Computed values

| Formula | Space group | System | Method | Remark | Result |
|---|---|---|---|---|---|
| MoPt9Cu2 | P4/mmm, No. 123 | - | DFT (PBEsol) | - | density of electronic states g(E) within roughly 0.4 eV on either side of the Fermi level 0.968 states/eV per atom |
| (100)-oriented Pb2SnS3 surface | Immm, No. 71 | 8.3 Å thick | hybrid DFT (HSE06) | - | E_vac − E_CBM 3.13 eV |
| Ir2AuZn3 | C2/m, No. 12 | Ga-on-Zn substitution (GaZn) (8-fold site), 1 of 12 replaced | DFT (LDA) | - | density of electronic states g(E) within roughly 0.4 eV on either side of the Fermi level 0.231 states/eV per atom |
| CuBC4N4 | P-43m, No. 215 | Ga-on-B substitution (GaB), 1 of 4 replaced | mBJ | - | theoretical maximum gap around the Fermi energy 3.086 eV; theoretical gap between the highest occupied and lowest unoccupied levels 3.086 eV |
| ramsdellite TiO2 | Pnma, No. 62 | Ca-on-Ti substitution (CaTi), doped with 12.5% calcium | DFT (PBEsol) | - | net spin magnetization integrated over the cell 2 μB; maximum local spin moment 0.621 μB |
| Ta2V2CN3 | P3m1, No. 156 | neutral interstitial H (H_i), 32-atom cell, μi = μi(pure element) | PET-OMat-S (machine-learned potential) | - | E_f 0.13 eV |
| Y5SnSe4 | I4/m | (100) surface, 9.2 Å film | DFT (PBEsol) | - | surface energy γ 0.81 J m-2 |
| Mn3WO6 | R-3, No. 148 | Ta-on-W substitution (TaW) (site 1 of 2), 1 of 4 replaced | DFT (r2SCAN) | not the ground state | refractive index at a wavelength of 589 nm 2.037; refractive index at a wavelength of 193 nm 2.130 |
| (010)-oriented TaNi4Ga surface | C2/m, No. 12 | 15.5 Å thick | DFT (r2SCAN) | - | mean nearest-neighbour distance 2.510 Å; extent of the slab's atomic coordinates along the surface normal 14.20 Å; shortest interatomic distance 2.463 Å |
| (100)-oriented Ag7In3 surface | C2/m, No. 12 | 14.6 Å thick | SevenNet-l3i5 (machine-learned potential) | - | surface energy γ 0.58 J m-2 |
| (11-20)-oriented CePdSb surface | P6_3/mmc, No. 194 | 6.8 Å thick | PET-OMat-S (machine-learned potential) | - | surface energy γ 0.87 J m-2 |
| CoNiCuSi | F-43m, No. 216 | Mn-on-Co substitution (MnCo), 1 of 8 replaced | DFT (PBEsol) | - | density of electronic states g(E) within roughly 0.4 eV on either side of the Fermi level 0.635 states/eV per atom; degree of spin polarisation around EF -0.35 % |
| V5Co | Cmmm, No. 65 | - | MEAM (force field) | - | Hill shear modulus 58.17 GPa; Young's modulus E in the Hill approximation 155.7 GPa; Voigt-Reuss-Hill Poisson ratio ν_VRH 0.339; polycrystalline longitudinal sound velocity 5.986 km s⁻¹; aggregate shear-wave velocity VS 2.958 km s⁻¹; Debye temperature derived from elastic moduli 419.8 K |
| (110)-oriented Hf4MoPd3 surface | P4/mmm, No. 123 | 9.2 Å thick | DFT (r2SCAN) | - | mean nearest-neighbour distance 2.724 Å; extent of the slab's atomic coordinates along the surface normal 7.167 Å; shortest interatomic distance 2.645 Å |
| Mg3Cd2ZnS6 | P3m1, No. 156 | Ga-on-Zn substitution (GaZn), 1 of 4 replaced | MS-B86bl | doubtful: the moment doesn't fit the electron count, so bands are partly filled on this k-mesh | net spin magnetization integrated over the cell 0.778 μB; maximum local spin moment 0.210 μB |
| (110)-oriented Mg2Sc3Cu surface | P4/mmm, No. 123 | 6.9 Å thick | hybrid DFT (HSE06) | doubtful | density of electronic states g(E) within roughly 0.2 eV on either side of the Fermi level 0.658 states/eV per atom |
| Y2MnS4 | I41/amd | - | BLYP | - | maximum local spin moment 4.265 μB |
| CaHg2 | P6/mmm, No. 191 | - | DFT (PBEsol) | - | density of electronic states g(E) within roughly 0.4 eV on either side of the Fermi level 0.456 states/eV per atom |
| Sc4Al2As5Se | P1, No. 1 | - | AM05 | doubtful: it includes the strain energy of another functional's geometry | E_f -0.98 eV per atom |
| CrW5Pt2 | P-4m2, No. 115 | - | optB86b-vdW | - | total magnetic moment per atom 0.09 Bohr magnetons per atom |
| Zn3HgS4 | P6_3mc, No. 186 | - | DFT (LDA) | doubtful: it includes the strain energy of another functional's geometry | E_f -0.67 eV per atom |
| Hf2ZrS5Te | P1 | - | rev-vdW-DF2 | - | hole conductivity effective mass (directional harmonic mean) 0.348 m_e; formation energy referenced to the R3 phases of Hf3S5Te and Zr3S5Te 0.244 meV/atom |
| (110)-oriented Fe3Al5 surface | P4/mmm, No. 123 | 4.1 Å thick | r2SCAN+SOC | - | work function Φ 4.41 eV |
| IrFe6Ru2 | Immm, No. 71 | - | PBEsol+DMFT | - | long-time d-shell moment in the paramagnet (maximum over sites) 0.947 μB; maximum short-time (τ = 0) d-shell moment 2.061 μB; effective mass enhancement 2.160 |
| Sb6S2Se4Te3 | P1, No. 1 | - | r2SCAN+D3(BJ) | - | unit cell dimension a 4.077 Å; cell length b 10.13 Å; lattice constant c 10.76 Å |
| CaLaSe2 | I4_1/amd, No. 141 | neutral Se vacancy (VSe), 32-atom cell, μi = μi(pure element) | PET-MAD-S 1.6 (machine-learned potential) | - | E_f 4.78 eV |
| V2GaC | R-3m, No. 166 | - | BLYP | doubtful: it includes the strain energy of another functional's geometry | E_f -0.44 eV per atom |
| Sr2Mn2SnO8 | C2/m | (110) surface, 5.2 Å film | DFT (r2SCAN) | doubtful: the result may have an error that comes from the set-up or the analysis | maximum local spin moment 2.413 μB |
| SrPd2In | Pmmn | - | DFT (PBEsol) | - | V/N 23.2 Å³ per atom |
| UPdSn | P63/mmc | - | DFT (r2SCAN) | - | V/N 20.9 Å³ per atom |
| SrGe | - | slab model of the (001) surface, ~10 Å thick, outermost Sr replaced by Ca | SCAN+rVV10 | doubtful | work function Φ 3.60 eV |
| Sr2LuBiO6 | C2/m, No. 12 | neutral Bi-on-Sr antisite (BiSr), supercell of 30 atoms | hybrid DFT (HSE06) | - | theoretical gap between the highest occupied and lowest unoccupied levels 0.000 eV |